Task: estimate the r²SCAN ΔSCF result for a Ga atom (with a share of the trapped electrons; neighbours O at 1.89, 1.90 and 2.03 Å; nearest metal In at 2.62 Å; 2.48 Å from the defect) at interstitial H (charge -1; as a hydroxyl; nearest metals Ga at 2.5 Å, Ga at 2.5 Å, Ga at 2.6 Å, Ga at 2.6 Å and Ga at 3.0 Å) in a-InGaO (In:Ga = 1:5) (remark: not checked against measurements; a learned potential made the glass; metals trap two of the electrons, and in HSE06 such forms are almost never as stable as charge +1; without the cell's charged background, about 0.2 eV higher per unit of positive charge).
Answer: Ga 2p chemical shift in binding energy, referenced to the average of all Ga sites in the defect-free film -0.57 eV

Task: estimate the rev-vdW-DF2 result for an ordered monolayer of the carboxylic acid C7H6O2 (R-COOH → RCOO* + H*, R = phenyl, H* on a surface anion) on bare tetragonal SrTiO3(001), SrO-ended (4.95 molecules per nm², 3 per cell) (remark: this kind of calculation missed its lab check; such changes were mostly too negative).
Answer: vacuum level shift ΔE_vac on coating, excluding band bending 1.62 eV

Task: estimate the r²SCAN+rVV10 result for the ligand transfer F* + SiHCl(CH3)2 → H* + SiFCl(CH3)2, which hands H to a top Al atom (originally bonded to 5 F) on five-coordinate site of α-AlF3(01-12) (1.92 nm² supercell) (remark: not checked against measurements; includes a rearrangement after desorption).
Answer: desorption energy of the gaseous reaction product 0.00 eV

Task: estimate the rev-vdW-DF2//r²SCAN+rVV10 result for the reaction Mg-O-H* + ZnEt2 → Mg-O-ZnEt* + C2H6 (next cycle's ligand exchange; following O-H* + MgCp2 → O-Mg(C5H5)* + CpH and then O-Mg(C5H5)* + H2O → O-Mg(OH)* + CpH; the grafted Mg is bonded to two O and one OH of the surface) on α-cristobalite SiO2(101) with a single-silanol density of 4.9 nm⁻² (cell area 1.63 nm²) (remark: r2SCAN+rVV10 missed its lab check on barriers; other bonds change too; the starting surface has a lower form).
Answer: E_a (from the adsorbed state) 0.21 eV, E(TS) − E(separated reactants) -0.62 eV, reverse barrier height measured from the adsorbed product state 1.55 eV and overall barrier for reaction and desorption, taken as the largest uphill energy difference from any earlier to any later state 0.21 eV

Q: What does RPBE//rev-vdW-DF2 give for the reaction AlH3(N(CH3)3)* → AlH2(N(CH3)3)* + H* on Rh(111) precovered with 1.9 acac per nm² (1.57 nm² cell, acac: acetylacetonate) (remark: the top lies below the separated reactants or products)?
A: The apparent activation barrier, referenced to the gas-phase reactant is -2.14 eV.

Task: estimate the r²SCAN+rVV10//rev-vdW-DF2 result for atomic H adsorbed on Al/Ni-terminated NiAl(110) precovered with 3.0 (EtCp) per nm² (supercell area of 1.64 nm²) (remark: the same calculation in rev-vdW-DF2 missed its lab check on clean surfaces; the clean surface's cell may differ in width).
Answer: change in adsorbate binding energy from the clean surface (positive = weakened, negative = strengthened) -0.02 eV

Task: estimate the r²SCAN+rVV10 on rev-vdW-DF2 geometries result for an ordered monolayer of the carboxylic acid C12H22O2 (R-COOH → RCOO* + ½ H2, R = undec-10-enyl) on bare Co(0001) (3.81 molecules per nm², 1 per cell) (remark: not checked against measurements; uncertain by about 0.2 μB).
Answer: spin moment change Δm_s of the FM slab on coating 0.4 μB per molecule

Q: What does r²SCAN+rVV10 give for Mg-doped polar orthorhombic Hf0.5Zr0.5O2 (Pca2₁) with Mg on 6.25% of cation sites and charge-compensating vacancies on 3.12% of O sites ((001)-oriented film at 0% epitaxial strain, biaxial, one Hf15Zr15Mg2O62 special quasirandom structure, uniform switching through the Pbcm phase, oxygen ions passing through the cation planes)?
A: The mean anion displacement relative to the cations is 0.749 angstrom and the Z* of an anion averaged over its travel is -2.00 e.

Task: estimate the RPBE result for diffusion of the pair of substitutional C and a vacancy on Si sites along the (011) twin boundary in C54 TiSi2 (lattice parameters labelled so that a < b < c) (remark: not checked against measurements).
Answer: migration activation energy E_a,m parallel to [100] 1.17 eV, migration activation energy E_a,m parallel to [01-1] 0.91 eV, migration barrier along the easiest direction, referenced to bulk -0.20 eV and migration barrier in the easiest direction minus the bulk's, plus the segregation energy -0.30 eV

Q: What does HSE06 give for a Mg-for-B substitution complexed with the H interstitial (Mg_B–H_i) in hexagonal BN (at the measured lattice, charge -1, spin 1/2, about Cs symmetry, nucleus: N with 3 B at 1.45 to 1.51 Å and 1 Mg at 2.25 Å, 1.51 Å from the atom with the most spin) (remark: this charge is never the stable one)?
A: The isotropic part of the nitrogen-14 hyperfine tensor is 19.4 MHz, the ¹⁴N anisotropic hyperfine constant b (A∥ = a + 2b) is 2.04 MHz, the N↑ − N↓ in the atom's Voronoi cell is 0.047 electrons, the s contribution to the site's PAW-sphere spin magnetisation is 0.006 electrons and the p-orbital spin population in the atom's PAW sphere is 0.017 electrons.

Task: estimate the r²SCAN molecular dynamics result for the recoil ejection of OH from the surface of rearranged form of amorphous HfO2 with F, then modified (added HF: 3.3 per nm²) (OH with 3 O-Hf bonds to the surface given 8.114 eV of translational energy straight out along the normal, its O starting 3.07 Å under the highest atom, single run in a 1.19 nm² cell at 0 K) (remark: a learned potential made the glass).
Answer: maximum atomic displacement in the slab as the OH clears the surface 0.21 angstrom

Task: estimate the r2SCAN result for a B-for-Ga substitution complexed with a Zn-for-Ga substitution (B_Ga–Zn_Ga) in cubic GaAs (charge -1, Cs symmetry, atom: the defect's B, with 4 As as neighbours).
Answer: largest eigenvalue of the on-site force-constant matrix (all other atoms held fixed) 9.92 eV/Å², on-site IFC (intermediate axis, other atoms fixed) 8.97 eV/Å² and minimum principal value of the onsite force-constant tensor Φ_ii (all other atoms clamped) 8.68 eV/Å²

Q: What does r2SCAN give for diffusion of the pair of substitutional Cl and a vacancy on Ni sites in bulk MnP-type NiSi (remark: not checked against measurements; the defect's lowest form includes an antisite, and might come apart)?
A: The migration activation energy is 2.32 eV.

Task: estimate the r²SCAN+rVV10 result for bare m-ZrO2(001) in a rearranged geometry after 1:2 exchange of oxygen for bromine at 5.6 O sites/nm² (1.07 nm² supercell) (remark: a rebuilt layer, which a real surface needn't reach).
Answer: initial mean Bader charge on lifted surface Zr with 6 bonds to added Br 2.61 e, average Bader atomic charge after the modification, for lifted surface Zr bonded to 6 of the added Br 2.32 e, initial mean length of the Zr–O back bonds that survive modification, for surface Zr that ends up lifted and bonded to 6 added Br 2.022 angstrom and mean interatomic distance r(Zr–O) in the modified structure for intact back bonds of outward-displaced surface Zr coordinated by 6 added Br 2.057 angstrom

Task: estimate the rev-vdW-DF2 result for the reaction Ir(CH2CHCH2)(CO)3* → Ir(CH2CHCH2)(CO)2* + CO* on Ir(100) (remark: this method puts whole depositions too far uphill).
Answer: ΔE of reaction with adsorbates at infinite separation -0.40 eV

Q: What does r²SCAN molecular dynamics give for a primary Sb recoil in Al1 Sb1 (F-43m) (PKA bonded to 4 Al, 144-atom supercell, 0 K, recoil along [-0.08 -1 -0.75], 33° from the direction to a bonded neighbor, impact parameter 0.7 Å relative to the Sb atom 4.3 Å ahead) (remark: not checked against measurements)?
A: The stored defect energy after relaxation (24.8 eV PKA) is 3.84 eV.

Q: What does r²SCAN ΔSCF give for an In atom (with a share of the trapped electrons; neighbours O at 2.07, 2.12, 2.27 and 2.43 Å; nearest metal Zn at 2.56 Å; 2.67 Å from the defect) at interstitial H (charge -1; as a hydroxyl; nearest metals Zn at 2.4 Å, Zn at 2.5 Å, In at 2.7 Å, In at 2.9 Å and In at 3.0 Å) in amorphous In-Ga-Zn-O (In:Ga:Zn = 2:1:2) (remark: not checked against measurements; a learned potential made the glass; it may ionize in a larger cell; metals trap two of the electrons, and in HSE06 such forms are almost never as stable as charge +1; includes a lasting rearrangement of the glass; without the cell's charged background, about 0.2 eV higher per unit of positive charge)?
A: The In 3d chemical shift in binding energy, referenced to the average of all In sites in the defect-free film is -0.77 eV.

Q: What does r2SCAN give for an O atom (bonded to 1 In, 2 Ga and 1 Zn; 3.83 Å from the defect) at an O vacancy holding two H (charge +2; as one H on metal and a hydroxyl; the missing O was bonded to 1 In, 1 Ga and 1 Zn; nearest metals Ga at 2.1 Å, Zn at 2.2 Å, In at 2.7 Å, Ga at 2.8 Å and Zn at 3.1 Å) in amorphous In-Ga-Zn-O (In:Ga:Zn = 1:4:1) (remark: not checked against measurements; a learned potential made the glass; without the cell's charged background, about 0.2 eV higher per unit of positive charge; with the core hole its sign may differ)?
A: The O 1s BE shift (initial state only) vs. mean O BE of the defect-free film is 0.12 eV and the O 1s BE shift (initial state only, same atom, defective minus pristine) is 0.01 eV.

Q: What does r2SCAN give for an O atom (bonded to 3 In and 1 Ga; 3.34 Å from the defect) at an O vacancy with one H 2.6 Å away (charge -1; as H on metal; the missing O was bonded to 3 In; the metals nearest to the vacant site are In at 1.6 Å, In at 2.2 Å, In at 2.5 Å, In at 2.8 Å and Ga at 3.0 Å) in a-InGaO (In:Ga = 3:1) (remark: not checked against measurements; a learned potential made the glass; it may ionize in a larger cell; metals trap two of the electrons, and in HSE06 such forms are almost never as stable as charge +1; without the cell's charged background, about 0.2 eV higher per unit of positive charge; with the core hole its sign may differ)?
A: The O 1s BE shift (initial state only) vs. mean O BE of the defect-free film is -0.06 eV and the O 1s BE shift (initial state only, same atom, defective minus pristine) is -0.08 eV.

Task: estimate the HSE06 on r²SCAN geometries result for an In atom (bonded to 5 O at 2.05 to 2.39 Å) in a-InZnO (In:Zn = 5:1) (non-defective cell, melt-quench realization 3) (remark: such values missed their lab check, which had only other elements; a learned potential made the glass).
Answer: ¹¹⁵In NMR quadrupolar coupling parameter C_Q -349 MHz

Task: estimate the LAK on r²SCAN geometries result for an O atom (bonded to 3 Ga; 3.13 Å from the defect) at an O vacancy with one H 2.2 Å away (charge -1; as H on metal; the missing O was bonded to 2 Ga and 1 Zn; the metals nearest to the vacant site are Ga at 1.6 Å, Ga at 1.7 Å, Zn at 2.4 Å, Ga at 3.0 Å and Ga at 3.1 Å) in a-GaZnO (Ga:Zn = 5:1) (remark: such values missed their lab check; a learned potential made the glass; metals trap two of the electrons).
Answer: electric quadrupole coupling constant C_Q of the O-17 nucleus 4.43 MHz

Task: estimate the r2SCAN result for O interstitial in amorphous In-Ga-Zn-O (In:Ga:Zn = 1:2:1) (remark: a learned potential made the glass; not checked against measurements; it may sooner change its charge at most sites; a lower hop is often missed).
Answer: standard deviation over sites of the lowest single-hop barrier (charge 0, the O-O bond passes to another pair of O) 0.25 eV

Q: What does LAK on r²SCAN geometries give for MgZnO2 (Pmc21) with Ge on 12.5% of the Zn sites (2.6×10²¹ cm⁻³) (ordered alloy, periodic array of neutral dopants, at the undoped r2SCAN lattice, site symmetry m, no spin-orbit coupling) (remark: not checked against measurements; the host is distorted throughout the cell; another form is close in energy, and other methods may prefer it)?
A: The calculated mean energy of the second-lowest impurity band in the gap above the valence band edge is 1.49 eV, the calculated bottom of the second impurity band from the bottom of the gap, referenced to the valence band maximum is 1.14 eV, the calculated top of the second-lowest impurity band in the band gap, measured from the valence band maximum is 1.63 eV, the occupation fraction of the 2nd-lowest gap-state impurity band is 100 %, the localisation on Ge of the next-to-lowest impurity band in the gap is 26 % and the Ge neighbor projection of the second-lowest in-gap impurity band is 49 %.

Q: What does r2SCAN give for a Zn atom (bonded to 4 O at 1.93 to 1.99 Å) (the higher in coupling of 2 such) in a-InZnO (In:Zn = 1:5) (non-defective cell, melt-quench realization 4) (remark: such values missed their lab check; a learned potential made the glass)?
A: The zinc-67 quadrupolar coupling C_Q is 12.1 MHz and the electric field gradient asymmetry parameter is 0.49.